formula  system  theory  remark  result
near-interfacial As vacancy in the HfO₂/InAs(001) heterostructure (In-terminated substrate)  IF 1, upper cation-terminated (001) InAs face against HfO₂, depth 1.9 Å in InAs, NN: 4 In  DFT-HSE06  one site in one model  M_tot (spin) for charge state -4 1 Bohr magnetons; shortest In-In distance across the vacancy in charge state -4 3.08 Å; highest Hirshfeld atomic spin density, on In, q = -4 0.16 Bohr magnetons
amorphous In-Ga-O with In:Ga = 1:5  O atom (bonded to 3 Ga; 3.26 Å from the defect) at an O vacancy (charge +2; the missing O was bonded to 3 Ga; nearest metals Ga at 1.8 Å, Ga at 2.0 Å, Ga at 2.3 Å, Ga at 2.5 Å and Ga at 3.2 Å)  HSE06 on r2SCAN geometries  such values missed their lab check; a learned potential made the glass; includes a lasting rearrangement of the glass  C_Q(¹⁷O) 6.64 MHz
silicon-I  O_{Si}, net spin moment: 1 μB for charge +1, 0 μB for charge 0  DFT-HSE06  it has rearranged away from the named sites; a lower electronic state was found; other motions may carry the capture; one vibration describes it poorly; from an extrapolated curve; such barriers missed their lab check, and real ones can be far lower  Marcus barrier for electron capture in charge state +1 0.15 eV
amorphous InGaZnO₄ quenched at 3 K/ps  O atom (bonded to 1 In, 2 Ga and 1 Zn; 3.74 Å from the defect) at an O vacancy (charge +2; the missing O was bonded to 3 Ga; nearest metals Ga at 1.6 Å, Ga at 2.1 Å, Ga at 2.7 Å, Ga at 2.7 Å and In at 3.2 Å)  LAK on r2SCAN geometries  such values missed their lab check; a learned potential made the glass; includes a lasting rearrangement of the glass  C_Q(¹⁷O) -2.93 MHz